DFT results

With PBEsol, we obtain for BaPdSiGe2 (I4mm) a formation energy from the elements of -0.62 eV/atom.

Calculations on Ag4Sn (C2/m) with MACE-MPA-0 (machine-learned potential) (remark: doubtful) yield a formation energy from the elements of -0.02 eV/atom.

Calculations on SbSeBr (P3m1) (P3m1 order with 38% unlike pairs) with HSE06+D3(BJ) (remark: doubtful: it includes the strain energy of another functional's geometry) yield a formation energy from the elements of -0.50 eV/atom.

With HSE06, we obtain for TaSiGe (P3112) a formation energy from the elements of -0.39 eV/atom.

With PBEsol, we obtain for BaCo2Sn2 (I4/mmm) a formation energy from the elements of -0.21 eV/atom.

With vdW-DF-C09, we obtain for Fe3Pt2 (P63/mmc) (remark: doubtful: it includes the strain energy of another functional's geometry) a formation energy from the elements of 0.49 eV/atom.

With SCAN+rVV10, we obtain for Ga2Al3As5 (Cm) (remark: doubtful: it includes the strain energy of another functional's geometry) a formation energy from the elements of -0.49 eV/atom.

With HSE06, we obtain for BaSb3 (P21/c) (remark: doubtful: it includes the strain energy of another functional's geometry) a formation energy from the elements of -0.57 eV/atom.

Calculations on ScV3CoO8 (Cc) with PBE+U yield a formation energy from the elements of -2.62 eV/atom.

Calculations on HfAuAg4 (F-43m) with rev-vdW-DF2 (remark: doubtful: it includes the strain energy of another functional's geometry) yield a formation energy from the elements of 0.05 eV/atom.

Calculations on Pt4Rh2NiAl7 (C2/m) with PBEsol yield a formation energy from the elements of -0.95 eV/atom.

With PET-OMAD-S (machine-learned potential), we obtain for KBe4As3 (P4/mmm) a formation energy from the elements of -0.26 eV/atom.

Calculations on C26H17F2NO4 (P-1) with LDA (remark: doubtful: it includes the strain energy of another functional's geometry) yield a formation energy from the elements of -0.27 eV/atom.

With r2SCAN, we obtain for Ti3Pt4Bi4 (I-42m) a formation energy from the elements of -0.60 eV/atom.

Calculations on Cd5S4Se (I4/m) with PBEsol yield a formation energy from the elements of -0.52 eV/atom.

Calculations on Ca2Hg3Cu2 (C2/m) with PET-OMat-S (machine-learned potential) yield a formation energy from the elements of -0.25 eV/atom.

With BEEF-vdW, we obtain for Rh2CoAl3 (Cmmm) (remark: doubtful: it includes the strain energy of another functional's geometry) a formation energy from the elements of -0.90 eV/atom.

With TM, we obtain for Ti3Cu2In3 (P-62m) (remark: doubtful: it includes the strain energy of another functional's geometry) a formation energy from the elements of -0.19 eV/atom.

Calculations on Y2Cr2B3 (C2/m) with AM05 (remark: doubtful: it includes the strain energy of another functional's geometry) yield a formation energy from the elements of -0.11 eV/atom.

With PET-OMat-S (machine-learned potential), we obtain for Co3Pd5 (P4/mmm) a formation energy from the elements of 0.01 eV/atom.

With r2SCAN+D3(BJ), we obtain for P2Se3 (P-3m1) a formation energy from the elements of 0.09 eV/atom.

Calculations on BaCuPb2 (Cmcm) with r2SCAN yield a formation energy from the elements of -0.41 eV/atom.

Calculations on Hf3TiTe8 (C2/m) with rev-vdW-DF2 yield a formation energy from the elements of -0.79 eV/atom.

With PBEsol, we obtain for Ga2Al4P5As (P3m1) a formation energy from the elements of -0.49 eV/atom.

Calculations on Ca2Al3Ga5 (P2) with r2SCAN yield a formation energy from the elements of -0.35 eV/atom.

With r2SCAN, we obtain for Ta4InGa (C2/m) a formation energy from the elements of -0.01 eV/atom.

With r2SCAN, we obtain for RbClF (I4/mmm) a formation energy from the elements of -2.00 eV/atom.

Calculations on Ba2ZnBi2 (Cmc21) with r2SCAN yield a formation energy from the elements of -0.89 eV/atom.

Calculations on LiZrIrSi (F-43m) with r2SCAN-L yield a formation energy from the elements of -0.79 eV/atom.

Calculations on TaRuSi (Pnma) with PET-OMat-S (machine-learned potential) yield a formation energy from the elements of -0.66 eV/atom.

With TM, we obtain for Mg6RuS6O2 (I4/mmm) a formation energy from the elements of -1.38 eV/atom.

With HSE06, we obtain for B3AsSb2 (Cm) (remark: doubtful: it includes the strain energy of another functional's geometry) a formation energy from the elements of 0.62 eV/atom.